Formula & Case & Method & Remark & E_B(Zn 2p3/2) (adsorbate-free surface E_vac = 0, calibrated to one experimental line) [eV] \\
\hline
bare w-ZnO(101̄0) & surface Zn atom (bonded to 3 O, and to O of the adsorbate; 0.1 Å above the adsorbate-free surface's top heavy atom) beside the adsorbed product of the step MeOH → OMe* + H* (MeOH dissociates at a bond to H), areal coverage of 0.75 per square nanometer & PBEsol ΔSCF on r2SCAN+rVV10 geometries & its calibration, in a metal, may not carry over; the product may have lower forms & 1026.12 \\